DFT-PBEsol gives Mg4Ge3Se5Te2 in R3m, rhombohedral an E_f of -0.70 eV atom⁻¹.

DFT-PBEsol gives UPSe in P4/nmm an electronic density of states near the Fermi level (within about 0.2 eV) of 1.950 states/eV per atom, a spin polarization P close to the Fermi level of 80.07 %, a G_Hill of 46.78 GPa, a Young's modulus E in the Hill approximation of 121.7 GPa, an elastic stiffness coefficient c11 of 173.8 GPa and an elastic stiffness coefficient c12 of 90.96 GPa.

DFT-r2SCAN predicts that Hf2ZrNi4Ge2Si2 in Immm, orthorhombic has a θD^el of 474.0 K.

DFT-HSE06 predicts that CsKGe2H6 in Pm, monoclinic has a mean Cs-site bond distance (CN = 9) of 3.137 Å.

DFT-r2SCAN predicts that Sn2Pb2HgS5 in Cm, monoclinic has an atomic volume of 25.1 Å³ per atom.

DFT-PBEsol predicts that Sr2Rh2GeSi in P4mm, tetragonal (-2% biaxial strain in the (001) plane) has an electronic density of states near the Fermi level (within about 0.2 eV) of 0.516 states/eV per atom and a direction-averaged in-plane stress σip (positive for tension) of -2.688 GPa.

DFT-PBEsol gives HfSe2 (hafnium diselenide) in Pca2_1, orthorhombic a directional harmonic mean hole mass ⟨1/mh*⟩⁻¹ of 0.247 m_e.

DFT-r2SCAN predicts that CsPbH in P2_1/m, monoclinic (remark: without LO-TO splitting) has a top zone-centre optical mode of 1373 cm^-1.

PET-OMat-S (machine-learned potential) gives LiLuNiSn in F-43m, cubic an E_f of -0.58 eV atom⁻¹.

DFT-PBEsol predicts that Ag2ZnGeTe4 in I-42m, tetragonal has an atomic volume of 29.9 Å³ per atom.

DFT-r2SCAN gives Mg2AsN3 in Cmc2_1, orthorhombic (+1.12% shear strain between [100] and [001]) a strong-absorption onset (α = 10 μm⁻¹) of 4.603 eV, a reflectance (589 nm) of 13.89 %, an index of refraction at 589 nm of 2.188, an optical constant k at λ = 589 nm of 0.000, an index of refraction at 193 nm of 2.595 and an optical constant k at λ = 193 nm of 0.853.

DFT-r2SCAN predicts that Ga4AlN2As3 in R3m, rhombohedral (at 10 GPa) has an electronic density of states near the Fermi level (within about 0.2 eV) of 0.057 states/eV per atom.